First-principles data

crystal; system; method; remark; result
bare (100) face of TiN; "F atom (bonded to C, and to Ti of the surface; one of 2 alike) of intact adsorbed CF3COOH, coverage 0.86 per nm²"; r2SCAN ΔSCF on r2SCAN+rVV10 geometries; "its lab check passed, but had no case like this; at best metastable, as a reacted form is lower"; EB(F 1s) (EF = 0, calibrated to one experimental line) 689.21 eV
Si(111) surface with each outermost Si atom capped by one H atom; "F atom (in HF, which has no bond to the surface; bonded to H; donating an H bond to F) of reacted XeF2 (split into Xe (with no bond to the surface), F (on Si) and HF (with H from the slab, with no bond to the surface)), coverage 0.87 per nm²"; r2SCAN ΔSCF on r2SCAN+rVV10 geometries; "its lab check passed, but had no case like this; other products may be lower"; F 1s XPS binding energy referred to the vacuum level of the surface before adsorption and calibrated to a single measured peak 691.21 eV
hydroxylated monoclinic HfO2(-111) surface (2.3 terminal OH/nm², 2.3 bridging OH/nm²); "F atom (bonded to W; F-W 1.86 Å) of intact adsorbed WF6, coverage 0.76 per nm²"; r2SCAN ΔSCF on r2SCAN+rVV10 geometries; its lab check passed, but had no case like this; F 1s XPS binding energy referred to the vacuum level of the surface before adsorption and calibrated to a single measured peak 689.98 eV
amorphous InGaZnO4 with 6.9 OH per nm²; F atom (bonded to Ga and Zn of the surface) of reacted F2 (split into F (on Ga and Zn) and F (on Ga)), coverage 0.86 per nm²; HSE06 ΔSCF on r2SCAN+rVV10 geometries; "its lab check passed, but had no case like this; one small patch, and a learned potential made the glass; the surface is metastable, as it has a lower form; other products may be lower"; F 1s XPS binding energy referred to the vacuum level of the surface before adsorption and calibrated to a single measured peak 688.57 eV
Al2O3(0001) (α phase, clean surface); "F atom (in C2F3O2; bonded to C; one of 2 alike) of reacted CF3COOH (split into C2F3O2 (on Al) and H (on O)), coverage 0.73 per nm²"; HSE06 ΔSCF on r2SCAN+rVV10 geometries; "its lab check passed, but had no case like this; other products may be lower"; F 1s XPS binding energy referred to the vacuum level of the surface before adsorption and calibrated to a single measured peak 694.03 eV
bare, unpassivated (-111) surface of the monoclinic polymorph of ZrO2; "F atom (in C4F4; bonded to C, and to Zr of the surface) of reacted hexafluorobutadiene (split into C4F4 (on O and Zr) and 2 × F (on Zr)), coverage 0.75 per nm²"; PBEsol ΔSCF on r2SCAN+rVV10 geometries; "its lab check passed, but had no case like this; other products may be lower"; F 1s XPS binding energy referred to the vacuum level of the surface before adsorption and calibrated to a single measured peak 691.56 eV
amorphous SiO2 with 4.1 OH per nm²; "F atom (in a molecule with no bond to the surface; bonded to Cl; accepting an H bond from O; one of 2 alike) of intact adsorbed ClF3, coverage 0.69 per nm²"; HSE06 ΔSCF on r2SCAN+rVV10 geometries; "its lab check passed, but had no case like this; one small patch, and a learned potential made the glass; the surface is metastable, as it has a lower form"; F 1s XPS binding energy referred to the vacuum level of the surface before adsorption and calibrated to a single measured peak 690.87 eV
adsorbate-free CoSi2(111) cut to expose an intact Si-Co-Si sandwich layer; F atom (bonded to Si of the surface) of reacted WF6 (split into F5W (on Co and Si) and F (on Si)), coverage 0.91 per nm²; PBEsol ΔSCF on r2SCAN+rVV10 geometries; "its lab check passed, but had no case like this; other products may be lower"; EB(F 1s) (EF = 0, calibrated to one experimental line) 684.56 eV
bare (110) face of RuAl; "F atom (bonded to Mo, and to Al of the surface; F-Mo 2.26 Å, F-surface Al 1.81 Å; one of 2 alike) of intact adsorbed MoF6, coverage 1.00 per nm²"; r2SCAN ΔSCF on r2SCAN+rVV10 geometries; "its lab check passed, but had no case like this; partly dissociated, with a bond stretched by over 18%; at best metastable, as a reacted form is lower"; EB(F 1s) (EF = 0, calibrated to one experimental line) 684.23 eV
AlN(0001) with 3/4 ML of F (1 ML = one per top-layer Al atom); "surface F atom (bonded to Al; 0.1 Å below the adsorbate-free surface's top heavy atom; one of 2 alike) beside reacted HCl (split into Cl (on Al) and H (on F)), coverage 1.00 per nm²"; r2SCAN ΔSCF on r2SCAN+rVV10 geometries; "its lab check passed, but had no case like this; the slab has an unscreened polarization field; the slab's own field lowers the top's lines by roughly 0.55 eV against the substrate's; other products may be lower"; F 1s XPS binding energy referred to the vacuum level of the surface before adsorption and calibrated to a single measured peak 690.48 eV
clean Mo(110); "F atom (in C4F4; bonded to C; one of 2 alike) of reacted hexafluorobutadiene (split into C4F4 (on Mo) and 2 × F (on Mo)), coverage 0.89 per nm²"; RPBE ΔSCF on r2SCAN+rVV10 geometries; "its lab check passed, but had no case like this; other products may be lower"; EB(F 1s) (EF = 0, calibrated to one experimental line) 686.06 eV
bare (100) face of MgO; F atom (bonded to 4 Mg of the surface) of reacted F2 (split into 2 × F (on Mg)), coverage 0.71 per nm²; HSE06 ΔSCF on r2SCAN+rVV10 geometries; "its lab check passed, but had no case like this; other products may be lower"; F 1s XPS binding energy referred to the vacuum level of the surface before adsorption and calibrated to a single measured peak 689.60 eV